We ran G0W0 from r2SCAN on SbBr4 (Fd-3m) and found that its G0W0/r2SCAN relative band narrowing at EF is -2 %, its G0W0 occupied bandwidth (r2SCAN starting point) is 1.14 eV and its quasiparticle renormalization factor Z at EF from G₀W₀ on top of r²SCAN is 0.55. We ran G0W0 from r2SCAN on Cl1 F2 Ge1 (I4/mcm) and found that its G0W0/r2SCAN relative band narrowing at EF is 0.00 %, its G0W0 occupied bandwidth (r2SCAN starting point) is 4.33 eV and its quasiparticle renormalization factor Z at EF from G₀W₀ on top of r²SCAN is 0.63.